First-principles data

With rev-vdW-DF2, we obtain for the Al-terminated θ-CuAl2(001) surface with one Al atom at 4.7 Å depth replaced by H (H sits at the side of the vacancy, whose formation is included) (remark: this method missed its lab check on pure metals) a substitution energy (H taken from gaseous ½ H2, Al returned to solid Al) of 1.33 eV. With PBE0-D3(BJ)//ωB97X-D3(BJ), we obtain for gaseous MnH(CO)5 (name: pentacarbonylhydridomanganese) (remark: not checked against measurements; the double hybrid and the other functionals disagree) a vertical ionization potential of 8.87 eV and an adiabatic ionisation energy of 8.52 eV.